a free-standing (001) film of 3 cation layers cut from α-PbO2-type (Pbcn) GeO2, indexed on a 4.3 × 5.3 × 4.8 Å cell, bare by r2SCAN+rVV10 (remark: not checked against measurements; it may have no barrier to the lower form; only metastable) → average surface M–O_2c bond length 1.81 Å, average Bader charge on surface O atoms bonded to 2 cations -1.22 e
the reaction CF2* → CF* + F* on Ru(0001) precovered with 3.9 C per nm², 1.02 nm² cell by rev-vdW-DF2 (remark: not checked against measurements; the search may have missed a lower arrangement of the layer) → reaction energy at infinite separation of the adsorbed species -0.61 eV
krypton–zirconium neutral-atom pair in isolation, lowest electronic state found, relative to the separate atoms by scalar-relativistic ωB97M-V (remark: not checked against measurements) → energy relative to the separated atoms at R = 0.3 Å 9086.3 eV, energy relative to the separated atoms at R = 0.35 Å 6072.7 eV, energy relative to the separated atoms at R = 0.4 Å 4231.8 eV, energy relative to the separated atoms at R = 0.45 Å 3083.6 eV, energy relative to the separated atoms at R = 0.5 Å 2247.7 eV, energy relative to the separated atoms at R = 0.6 Å 1206.7 eV
*SiCl2SiCl3 → *SiCl3 + *SiCl2 on the Si-terminated (110) facet of Mo3Si by harmonic transition-state theory on RPBE//rev-vdW-DF2 → log10 k_fwd (s⁻¹) at 200 °C 7.5, log10 k_fwd (s⁻¹) at 300 °C 8.4, log10 k_fwd (s⁻¹) at 400 °C 9.1, log10 of the reverse reaction rate per site in s⁻¹ at unit coverages and 300 °C 2.7
O adsorbed on clean Al(111), coverage 4.8 nm⁻², removal of one surface atom as AlO(g), 0.83 nm² cell by r2SCAN+rVV10 (remark: not checked against measurements; an upper bound) → minimum removal energy over the sites sampled, any ligands coming from the surface 6.61 eV
the reaction MoO(acac)2(OH)* → MoO(acac)2* + OH* on Mo(321), acac: acetylacetonate by rev-vdW-DF2 → Mo-O separation at the saddle point for the dissociating bond 2.73 Å, magnitude of the imaginary frequency at the transition state in the rigid-slab approximation 142 cm⁻¹, net Bader charge of the adsorbate at the transition state -3.28 e, zero-point energy correction to the forward activation energy 0.03 eV
the gas-phase dissociation SOI2 → SI2 + O by B2GP-PLYP-D3(BJ)//ωB97X-D3(BJ) (remark: not checked against measurements) → bond dissociation energy at 0 K 3.83 eV
gas-phase EI fragmentation pathway SiFClBr2 + e⁻ → SiClBr2 + F⁺ + 2e⁻ by CCSD(T)//ωB97X-D3(BJ) (remark: not checked against measurements) → thermodynamic threshold energy at 0 K 23.85 eV
bare Cu(111), C atom (bonded to 4 C) of intact adsorbed tBuCOOH, coverage 1.14 per nm² by RPBE ΔSCF on r2SCAN+rVV10 geometries (remark: its lab check passed, but had no case like this; the hole is probably overscreened in this small cell; a charge-transfer final state, so the main line may lie higher) → binding energy E_b of the carbon 1s level with respect to the Fermi energy after calibration to one experimental line 286.04 eV
otherwise H-terminated AlN(0001), reaction Cl* → Cl(g) (desorption of a radical) at a surface Al atom, H on three top atoms in four, a neighbouring Al bears H, 1.00 nm² cell by r2SCAN+rVV10 (remark: not checked against measurements) → E_des 5.29 eV
gaseous BF3(PMe3), name: trifluoro(trimethylphosphine)boron by ωB97M-V//ωB97X-D3(BJ) → change in cation energy upon optimization from the neutral structure to loosely bound fragments -1.85 eV
am-InGaZnO4, In atom (bonded to 6 O; 3.12 Å from the defect) at interstitial H (charge -1; as a hydroxyl; nearest metals Zn at 2.2 Å, Zn at 2.4 Å, In at 2.8 Å, Ga at 2.9 Å and Zn at 3.1 Å) by r2SCAN (remark: not checked against measurements; a learned potential made the glass; metals trap two of the electrons, and in HSE06 such forms are almost never as stable as charge +1; includes a lasting rearrangement of the glass; without the cell's charged background, about 0.2 eV higher per unit of positive charge; with the core hole its sign may differ) → initial-state indium 1s core-electron binding energy minus its mean value in the film without defects 0.20 eV, initial-state indium 1s core-electron binding energy minus that of the same atom without the defect -0.14 eV